Computed values

| crystal | symmetry | case | theory | remark | result |
|---|---|---|---|---|---|
| Ag2CuAl3 | P3m1 | neutral H interstitial, 24-atom cell, from the pure elements | PBEsol | doubtful: it includes the strain energy of another functional's geometry | defect formation enthalpy ΔHf 0.6 eV |
| MgBeO2 | P3m1, trigonal | (11-20)-oriented surface, thickness t = 7.5 Å | PBE | - | electron affinity (EA) 1.9 eV |
| BeZnO2 | P3m1, trigonal | (11-20)-oriented surface, thickness t = 5.9 Å | HSE06@PBE | - | calculated band gap Eg 4.3 eV |
| rhombohedral AlLaO3 | R-3c, rhombohedral | neutral V_O, 40-site supercell, all Δμ = 0 relative to the elemental phases | SevenNet-l3i5 (machine-learned potential) | - | defect formation enthalpy ΔHf 7.3 eV |
| zinc-blende AlP | F-43m | neutral Al vacancy, 54-atom cell | PBEsol | doubtful: the moment doesn't fit the electron count, so bands are partly filled on this k-mesh | total spin magnetic moment of the cell 1.25 μB; max. atomic spin moment ms 0.096 μB |
| HfZrS4 | - | neutral S vacancy (next to 2 Hf and 1 Zr) in a sheet, 36-atom cell, from the pure elements | PBEsol | - | defect formation enthalpy ΔHf 3.1 eV |
| ZrSSe | P-3m1 | sheet, 1 layer | rev-vdW-DF2 | - | ionisation energy 6.0 eV |
| Ta6SnPb | Pm-3 | neutral Pb vacancy, 32-atom cell, from the pure elements | PBEsol | - | defect formation enthalpy ΔHf 3.2 eV |
| Ir2PtCu2Al3 | Cmm2, orthorhombic | Mn_Pt, 1 of 4 replaced | MACE-MPA-0 (machine-learned potential) | - | substitution energy E_sub 0.2 eV |
| Sn2GeSi | R3m | (11-20) surface, 8.6 Å film, hydrogen-capped | r2SCAN | doubtful: it includes the strain energy of another functional's geometry | surface energy referenced to the bulk and molecular H2 0.366 J/m^2 |
| HfThSi2O8 | I-4m2, tetragonal | - | PBEsol | - | electron effective mass m* 1.70 m_e |
| Fe6Sn3Si2Ge | P-6m2, hexagonal | - | PET-OMat-S (machine-learned potential) | - | isotropic shear modulus μ (Hill approximation) 61.35 GPa; VRH Young's modulus 156.3 GPa; single-crystal elastic constant C11 201.4 GPa; single-crystal elastic constant C12 80.74 GPa; single-crystal elastic constant C13 58.12 GPa; single-crystal elastic constant C33 238.8 GPa |
| Ti4N4SO | Cm, monoclinic | - | PBE | - | highest Γ-point phonon frequency of the simulation cell 837.5 1/cm |
| GeSiO4 | P21/c | (001) surface, 7.0 Å film | PBE+D3(BJ) | doubtful: it includes the strain energy of another functional's geometry | surface energy γ 2.2 J/m^2 |
| TiSnGe2O8 | Cmmm, orthorhombic | neutral V_Ge, 24-site supercell, all Δμ = 0 relative to the elemental phases | PBEsol | doubtful | defect formation enthalpy ΔHf 11.7 eV |
| In3P2Sb | P3m1, trigonal | (11-20)-oriented surface, thickness t = 6.6 Å | LDA | doubtful: it includes the strain energy of another functional's geometry | surface energy γ 0.6 J/m^2 |